First-principles data

reaction in which H3PO4 cleaves the W–N bond of WO2(OH)-NHWO2OH, a model fragment of an oxidised tungsten nitride surface, in an aqueous medium, 3 additional explicit water molecules, 1 M etchant, alternative to the lowest pathway found, incoming group binds to the metal first | r²SCAN-D4/SMD//B3LYP-D4 (remark: this method missed its lab check; the metal has fewer neighbors than in many solids, so may react far more easily than its film; the metal may hold too few waters; ωB97M-V's barriers on metals are below measured ones; forms with a further bridge, which can be much lower, were left out) | Gibbs energy barrier at 25 °C (largest rise from the reactants or any minimum reached first) 29.3 kJ/mol